DFT results

AlB2GaN4 [Amm2], neutral nitrogen-site vacancy (next to 2 B), 32-atom cell
functional: r²SCAN
total magnetic moment per cell: 0.999 μ_B
maximum local spin moment: 0.173 μ_B